Q: What does r²SCAN give for La2MgZrO [P4/mmm]?
A: The ωp is 2.74 eV, the Fermi velocity vF (rms) is 3.08 ×10⁵ m/s, the product of resistivity and mean free path is 21.8 ×10⁻¹⁶ Ω m², the ωp,min is 2.72 eV, the maximum plasma frequency is 2.79 eV and the electrical resistivity times electron mean free path (ρ·λ) for transport along the best axis is 20.8 ×10⁻¹⁶ Ω m².

Q: What does r2SCAN+rVV10 give for CuMo6Se6 [C2/m]?
A: The ωp is 1.41 eV, the Fermi velocity vF (rms) is 1.93 ×10⁵ m/s, the product of resistivity and mean free path is 60.4 ×10⁻¹⁶ Ω m², the ωp,min is 0.67 eV, the maximum plasma frequency is 2.10 eV and the electrical resistivity times electron mean free path (ρ·λ) for transport along the best axis is 34.4 ×10⁻¹⁶ Ω m².

Task: estimate the r²SCAN result for La3Co [P6_3/mcm].
Answer: ωp 2.57 eV, Fermi velocity vF (rms) 2.52 ×10⁵ m/s, product of resistivity and mean free path 20.4 ×10⁻¹⁶ Ω m², ωp,min 2.19 eV, maximum plasma frequency 3.21 eV and electrical resistivity times electron mean free path (ρ·λ) for transport along the best axis 13.3 ×10⁻¹⁶ Ω m²

Q: What does r²SCAN give for Hf4IrCu [P4/mmm]?
A: The ωp is 3.45 eV, the Fermi velocity vF (rms) is 4.30 ×10⁵ m/s, the product of resistivity and mean free path is 18.8 ×10⁻¹⁶ Ω m², the ωp,min is 2.37 eV, the maximum plasma frequency is 3.88 eV and the electrical resistivity times electron mean free path (ρ·λ) for transport along the best axis is 15.1 ×10⁻¹⁶ Ω m².